First-principles data

We ran DFT (PBEsol) on cubic Ba1 O6 Sr1 Ti1 Zr1 [F-43m] (remark: doubtful: the cell and its end members may not have kept one structure) and found that its ΔE_mix vs. Fm-3m BaSrTi2O6 and Fm-3m BaSrZr2O6 is -1.804 meV per atom.